{"formula": "ordered Mg₀.₂₅Cd₀.₇₅Te", "sg": "Amm2, No. 38", "xc": "HSE06 hybrid DFT", "calculated largest energy gap near the Fermi level [eV]": 1.856, "calculated E_gap (HOMO-LUMO) [eV]": 1.856}
{"formula": "CsKPH", "sg": "P3m1, No. 156", "xc": "HSE06 hybrid DFT", "volume per atom [A^3/atom]": 33}
{"formula": "(0001) FeRh₄Si₂ surface", "sg": "R3̄m, No. 166", "case": "6.6 Å thin film", "xc": "DFT (PBEsol)", "magnetic moment per atom [μB per atom]": 0.6}
{"formula": "Zr₂TiMoC₄", "sg": "R3m, No. 160", "case": "point defect Mo_{Ti}×, supercell size: 32 atoms, reference: pure elements", "xc": "BEEF-vdW", "formation energy E_f [eV]": 1.6}
{"formula": "BaYPt₂P₂", "sg": "P3̄m1, No. 164", "xc": "r²SCAN+D3(BJ)-ATM+SOC", "volume per atom [A^3/atom]": 21}
{"formula": "ordered Sn₀.₂₅Si₀.₂₅Ge₀.₅", "sg": "P3m1, No. 156", "xc": "DFT (PBEsol)", "lattice constant a [Å]": 4.109, "unit-cell parameter c [Å]": 13.56}
{"formula": "NaGaSe₂", "sg": "I4̄2d, No. 122", "xc": "DFT-LDA", "stiffness matrix element C11 [GPa]": 71.43, "stiffness matrix element C12 [GPa]": 29.73, "stiffness matrix element C13 [GPa]": 30.34, "stiffness matrix element C33 [GPa]": 26.76, "stiffness matrix element C44 [GPa]": 17.12, "frequency of the highest optical mode at Γ in the computed cell [cm⁻¹]": 266.5}
{"formula": "NaIn2BiI6", "sg": "R3", "case": "neutral In vacancy (site 1 of 2), 30-atom cell, from the pure elements", "xc": "DFT-LDA", "remark": "doubtful: it includes the strain energy of another functional's geometry", "formation energy E_f [eV]": 1.6}
{"formula": "(010) double perovskite La₂ZnTiO₆ surface", "case": "11.2 Å thin film", "xc": "HSE06 hybrid DFT", "ionization potential [eV]": 6.7}
{"formula": "rhombohedral BiAlO₃", "sg": "R3c, No. 161", "case": "point defect Ni_{Bi}, 1 in every 8 substituted", "xc": "r²SCAN+rVV10", "calculated largest energy gap near the Fermi level [eV]": 2.507, "calculated E_gap (HOMO-LUMO) [eV]": 0.000}
{"formula": "HfZrCS", "sg": "P-3m1", "case": "neutral C interstitial, 32-atom cell", "xc": "r2SCAN meta-GGA", "maximum host-atom displacement Δr_max [Å]": 0.650}
{"formula": "Sc₂NS", "sg": "P6₃/mmc, No. 194", "xc": "HSE06 hybrid DFT", "electronic DOS in a window of about ±0.2 eV centered on the Fermi energy [states/eV per atom]": 0.330}